{"formula": "Ti2Pd2GaBi", "sg": "I-42d, tetragonal", "case": "(110)-oriented surface, 6.5 Å film", "xc": "optB88-vdW", "remark": "doubtful: it includes the strain energy of another functional's geometry", "specific surface energy [J m⁻²]": 1.53}
{"formula": "MnFe2F8", "sg": "I-42m, tetragonal", "case": "(101)-oriented surface, 8.7 Å film", "xc": "HSE06", "remark": "not the ground state", "specific surface energy [J m⁻²]": 0.44}
{"formula": "V3Cr2", "sg": "I4/mmm, tetragonal", "case": "(001)-oriented surface, 7.3 Å film", "xc": "PBEsol", "specific surface energy [J m⁻²]": 2.92}
{"formula": "FeZn", "sg": "P4/mmm, tetragonal", "case": "(110)-oriented surface, 7.1 Å film", "xc": "r2SCAN+rVV10", "remark": "doubtful: it includes the strain energy of another functional's geometry", "specific surface energy [J m⁻²]": 2.10}
{"formula": "HgZnSe2", "sg": "I-42d", "case": "(110) surface, 8.3 Å film", "xc": "LDA", "remark": "doubtful: it includes the strain energy of another functional's geometry", "specific surface energy [J m⁻²]": 0.38}
{"formula": "WCo2Ni", "sg": "I4/mmm, tetragonal", "case": "(100)-oriented surface, 7.2 Å film", "xc": "r2SCAN+rVV10", "specific surface energy [J m⁻²]": 3.76}
{"formula": "Ir2Rh3", "sg": "P21/m, monoclinic", "case": "(010)-oriented surface, 7.6 Å film", "xc": "HSE06", "remark": "doubtful: it includes the strain energy of another functional's geometry", "specific surface energy [J m⁻²]": 3.06}
{"formula": "Sc4PdCu2Ga", "sg": "R-3m, rhombohedral", "case": "(10-10)-oriented surface, 6.6 Å film", "xc": "PET-OMat-S (machine-learned potential)", "specific surface energy [J m⁻²]": 1.34}
{"formula": "ScGe2", "sg": "Cmcm, orthorhombic", "case": "(001)-oriented surface, 5.7 Å film", "xc": "HISS", "remark": "doubtful: it includes the strain energy of another functional's geometry", "specific surface energy [J m⁻²]": 1.33}
{"formula": "Y4PdNi", "sg": "C2/c", "case": "(001) surface, 10.2 Å film", "xc": "r2SCAN+rVV10", "specific surface energy [J m⁻²]": 1.19}
{"formula": "Ta2Ru", "sg": "I4/mmm", "case": "(001) surface, 14.5 Å film", "xc": "HISS+SOC", "remark": "doubtful: it includes the strain energy of another functional's geometry", "specific surface energy [J m⁻²]": 4.44}
{"formula": "NbPd7", "sg": "I4/mmm", "case": "(100) surface, 9.8 Å film", "xc": "r2SCAN+SOC", "remark": "doubtful: it includes the strain energy of another functional's geometry", "specific surface energy [J m⁻²]": 1.94}
{"formula": "Hf4C2AsS", "sg": "P-6m2, hexagonal", "case": "(11-20)-oriented surface, 6.7 Å film", "xc": "SevenNet-l3i5 (machine-learned potential)", "specific surface energy [J m⁻²]": 1.66}
{"formula": "Mg2LaZn4", "sg": "I4/mmm, tetragonal", "case": "(100)-oriented surface, 10.4 Å film", "xc": "r2SCAN+SOC", "specific surface energy [J m⁻²]": 1.08}
{"formula": "RbCl2F", "sg": "Cm, monoclinic", "case": "(010)-oriented surface, 9.2 Å film", "xc": "PBEsol", "specific surface energy [J m⁻²]": 0.11}
{"formula": "BaAg2Al2", "sg": "P4/nmm", "case": "(100) surface, 9.2 Å film", "xc": "PET-OMat-S (machine-learned potential)", "specific surface energy [J m⁻²]": 0.62}